Sb_4/(2×1)-O/W(110) (θ_O = 0.5 ML, O at 3-fold hollow sites) (lowest in energy among the heaped or upright isomers) was studied in r2SCAN+rVV10, where its shortest Sb-Sb distance within the cluster equals 2.83 Å, its shortest distance to a surface W atom equals 2.87 Å, its net Bader charge on the cluster equals 0.09 e, its net Hirshfeld spin moment on the cluster equals 0.0 μB and its adhesion energy against the free cluster frozen in this shape (positive if bound) equals 3.77 eV.